{"compound": "Y2Co3Si5", "space_group": "Ibam", "method": "r2SCAN with spin–orbit coupling", "spin magnetization [T]": 0.05}
{"compound": "ordered Zr0.5Ti1.5Fe", "space_group": "P4/mmm", "method": "r2SCAN with spin–orbit coupling", "spin magnetization [T]": 0.05}